Calculated properties

compound	case	functional	result
rhombohedral BaTiO₃	substitutional Zn on the Ti site	HSE06	nearest-neighbour distance dNN of Zn (neighbour: O), charge -2 2.10 Å; displacement of Zn from the lattice site in charge state -2 0.08 Å
A-type La₂O₃	Zn interstitial	HSE06	nearest-neighbour distance dNN of Zn (neighbour: O), charge -1 2.26 Å; nearest-neighbour distance dNN of Zn (neighbour: O), charge -4 2.03 Å